With B3LYP-D4/C-PCM with no outer waters, we obtain for [Sn(C$_{3}$H$_{2}$O$_{4}$)$_{2}$]2− in water (seesaw, singlet, ligand bound by 4 carboxyl O; ligand, in any protonation state: malonate) a length of the shortest bond between Sn and a carboxyl O of the ligand of 2.200 Å and a greatest interatomic distance between tin and a carboxyl oxygen bonded to it of 2.340 Å.